First-principles data

compound & system & method & remark & ΔE$_{elec}$ of reaction [eV] & reaction free energy ΔG(T = 200 °C, p$_i$ = 1 bar for each gas) [eV] & reaction free energy ΔG(T = 300 °C, p$_i$ = 1 bar for each gas) [eV] & reaction free energy ΔG(T = 400 °C, p$_i$ = 1 bar for each gas) [eV] \\
\hline
reaction Ru(C6H6)(chd)(g) + 31 O3(g) → Ru(s) + 12 CO2(g) + 31 O2(g) + 7 H2O(g) & chd: 1,3-cyclohexadiene & optB88-vdW//rev-vdW-DF2 & this method missed its lab check, putting depositions too far uphill & -107.48 & -119.47 & -122.10 & -124.65 \\
reaction Mo((CH3)3CN)2(N(CH3)2)2(g) + 3 CH3CH(CH3)OH(g) → Mo(s) + 3 CH3C(CH3)O(g) + 4 CH3NCH2(g) + 4 CH4(g) & - & r2SCAN+rVV10//rev-vdW-DF2 & this method missed its lab check, putting depositions too far uphill & 4.53 & -1.53 & -2.64 & -3.73 \\